r2SCAN, with independent particles run on Mn4GeSi3 [R3] finished: film extinction coefficient at 193 nm = 2.77, index of refraction of the film at 193 nm = 2.75, thickness for OD 3 at 193 nm = 36 nm
r2SCAN, with independent particles run on ReOsB4 [Pmma] finished: film extinction coefficient at 193 nm = 2.30, index of refraction of the film at 193 nm = 2.34, thickness for OD 3 at 193 nm = 45 nm
r2SCAN with the gap of HSE06, with independent particles run on Ba2YNbO6 [I4/m] finished: film extinction coefficient at 193 nm = 1.24, index of refraction of the film at 193 nm = 2.20
r2SCAN+U with the gap of HSE06, with independent particles run on MnTi2O5 [Cc] finished: film extinction coefficient at 193 nm = 1.17, index of refraction of the film at 193 nm = 2.17
r2SCAN with the gap of HSE06, with independent particles run on K2BaYSe3I [P2_1/m] finished: film extinction coefficient at 193 nm = 1.19, index of refraction of the film at 193 nm = 2.21
r2SCAN, with independent particles run on FeNi2 [Immm] finished: film extinction coefficient at 193 nm = 1.57, index of refraction of the film at 193 nm = 1.15
r2SCAN+U with the gap of HSE06, with independent particles run on Cu2NiO4 [C2/c] finished: film extinction coefficient at 193 nm = 1.02, index of refraction of the film at 193 nm = 1.36
r2SCAN, with independent particles run on YOs2Ge2 [I4/mmm] finished: film extinction coefficient at 193 nm = 1.97, index of refraction of the film at 193 nm = 2.30, thickness for OD 3 at 193 nm = 53 nm
r2SCAN, with independent particles run on WIrB4 [P-6m2] finished: film extinction coefficient at 193 nm = 1.88, index of refraction of the film at 193 nm = 2.04, thickness for OD 3 at 193 nm = 56 nm
r2SCAN with the gap of HSE06, with independent particles run on NaCa2Zn4N4F [P2_1/m] finished: film extinction coefficient at 193 nm = 1.35, index of refraction of the film at 193 nm = 2.22
r2SCAN+rVV10 with the gap of HSE06, with independent particles run on Sb8O8BrCl3F4 [P1] finished: film extinction coefficient at 193 nm = 1.17, index of refraction of the film at 193 nm = 2.25
r2SCAN with the gap of HSE06, with independent particles run on Ca2GeSe4 [Pnma] finished: film extinction coefficient at 193 nm = 2.01, index of refraction of the film at 193 nm = 2.56
r2SCAN with the gap of HSE06, with independent particles run on Sr2La3Nb3O14 [P21] finished: film extinction coefficient at 193 nm = 1.14, index of refraction of the film at 193 nm = 2.19
r2SCAN+U with the gap of HSE06, with independent particles run on MnV2O6 [Pbcn] finished: film extinction coefficient at 193 nm = 1.35, index of refraction of the film at 193 nm = 1.98
r2SCAN+rVV10 with the gap of HSE06, with independent particles run on Rb8Ge4Sb4O3S13I4 [P1] finished: film extinction coefficient at 193 nm = 1.18, index of refraction of the film at 193 nm = 2.24
r2SCAN+U with the gap of HSE06, with independent particles run on CrVWO6 [P4_2nm] finished: film extinction coefficient at 193 nm = 1.30, index of refraction of the film at 193 nm = 2.23